alpha-quartz SiO2 (space group P3221), Ge on Si's site next to interstitial K, charge 0, spin 1/2, about C1 symmetry, nucleus: Ge with 4 O at 1.83 to 1.90 Å, part of the defect and with the most spin by r²SCAN on HSE06 geometries (remark: this charge is never the stable one) -> CQ(⁷³Ge) -39.8 MHz, site spin magnetisation (Voronoi-cell integration) 0.493 electrons
alpha-quartz GeO2 (space group P3121), Hf on Ge's site next to Hf on Ge's site, charge +1, spin 1/2, about C1 symmetry, nucleus: Ge with 4 O at 1.72 to 1.75 Å, 3.68 Å from the atom with the most spin by r²SCAN on HSE06 geometries (remark: a lower, rearranged state exists; the sign means little, as η is near 1) -> CQ(⁷³Ge) 17.0 MHz